Simulation summary

Task: estimate the r²SCAN result for V3S4 (space group C2/m) (remark: doubtful: the run may have ended in a false, metastable or unconverged electronic or spin state).
Answer: energy of formation -1.2 eV per atom